First-principles data

MgCdSn2O6 (R3); DFT-PBEsol; Debye characteristic temperature from elastic data 500.4 K
orthorhombic Ti<sub>3</sub>MoIr<sub>2</sub> (Cmmm, #65); DFT-PBEsol; Debye characteristic temperature from elastic data 401.0 K
SrLi2O2 (I41/amd); LDA+U; Debye characteristic temperature from elastic data 499.3 K
MgLiAgTiSe4 (I-4); vdW-DF; Debye characteristic temperature from elastic data 183.6 K
rhombohedral BaIn<sub>2</sub>SnO<sub>6</sub> (R3, #146); DFT-PBEsol; Debye characteristic temperature from elastic data 377.4 K
Sc2NiAg (P4/mmm); DFT-HSE06; Debye characteristic temperature from elastic data 322.8 K
tetragonal Tl<sub>2</sub>SBr<sub>2</sub>Cl<sub>4</sub> (I4/mmm, #139); LC-ωPBE; Debye characteristic temperature from elastic data 141.8 K
SrTaNO2 (P4mm); DFT-PBEsol; Debye characteristic temperature from elastic data 476.2 K
orthorhombic Ce<sub>2</sub>Fe<sub>3</sub>CoP<sub>4</sub> (C222, #21); DFT-PBEsol; Debye characteristic temperature from elastic data 454.7 K
monoclinic Sr<sub>2</sub>ZnO<sub>2</sub>I<sub>2</sub> (C2/m, #12); DFT-PBEsol; Debye characteristic temperature from elastic data 209.5 K
rhombohedral Ga<sub>2</sub>Al<sub>5</sub>As<sub>7</sub> (R3m, #160); PET-OMat-S+D3(BJ) (machine-learned potential); Debye characteristic temperature from elastic data 360.3 K
orthorhombic Ta<sub>2</sub>Ni<sub>2</sub>Sn (Cmmm, #65); DFT-PBEsol; Debye characteristic temperature from elastic data 324.3 K
MgCd2S2Se (Imm2); DFT-r2SCAN; Debye characteristic temperature from elastic data 230.4 K
InGa4As4P (Imm2); PET-MAD-S 1.6 (machine-learned potential); Debye characteristic temperature from elastic data 316.3 K
monoclinic ScInAl<sub>2</sub>N<sub>4</sub> (C2/m, #12); DFT-PBEsol; Debye characteristic temperature from elastic data 779.9 K
monoclinic Ag<sub>2</sub>Ge<sub>4</sub>Sb<sub>5</sub>As (Cm, #8); DFT-PBEsol; Debye characteristic temperature from elastic data 199.8 K
MgY2Zn (P4/mmm); DFT-HSE06; Debye characteristic temperature from elastic data 256.2 K
tetragonal PbFe<sub>2</sub>S<sub>4</sub> (I4/m, #87); DFT-PBEsol; Debye characteristic temperature from elastic data 182.1 K
rhombohedral CdTiBr<sub>6</sub> (R-3, #148); BEEF-vdW; Debye characteristic temperature from elastic data 165.2 K
triclinic MgHgIn<sub>2</sub>F<sub>10</sub> (P-1, #2); DFT-PBEsol; Debye characteristic temperature from elastic data 246.5 K
tetragonal NbZrCu<sub>2</sub> (P4mm, #99); DFT-PBEsol; Debye characteristic temperature from elastic data 307.6 K
rhombohedral BaSrTe<sub>2</sub>O<sub>6</sub> (R-3, #148); HISS; Debye characteristic temperature from elastic data 265.7 K
orthorhombic Mo<sub>3</sub>B<sub>4</sub> (Immm, #71); DFT-HSE06; Debye characteristic temperature from elastic data 777.5 K
orthorhombic Cu<sub>2</sub>CdSiSe<sub>2</sub>Te<sub>2</sub> (Fmm2, #42); DFT-PBEsol; Debye characteristic temperature from elastic data 232.8 K
tetragonal Ti<sub>2</sub>GaSn (I-4m2, #119); DFT-HSE06; Debye characteristic temperature from elastic data 420.9 K
monoclinic Ag<sub>3</sub>Mg<sub>2</sub>BiO<sub>6</sub> (C2/m, #12); DFT-PBEsol; Debye characteristic temperature from elastic data 318.1 K
trigonal InAl<sub>2</sub>P<sub>2</sub>Sb (P3m1, #156); DFT-PBEsol; Debye characteristic temperature from elastic data 292.1 K
orthorhombic Cs<sub>2</sub>Rb<sub>2</sub>AuI<sub>3</sub> (Cmmm, #65); DFT-PBEsol; Debye characteristic temperature from elastic data 96.23 K
tetragonal Sr<sub>2</sub>Cd<sub>2</sub>SiGe (P4mm, #99); DFT-PBEsol; Debye characteristic temperature from elastic data 264.2 K
rhombohedral SrNiCu<sub>2</sub> (R3m, #160); DFT-PBEsol; Debye characteristic temperature from elastic data 283.2 K
trigonal SrPtSeO<sub>6</sub> (P312, #149); DFT-PBEsol; Debye characteristic temperature from elastic data 395.7 K
orthorhombic La<sub>2</sub>AlTe (Cmcm, #63); DFT-PBEsol; Debye characteristic temperature from elastic data 226.4 K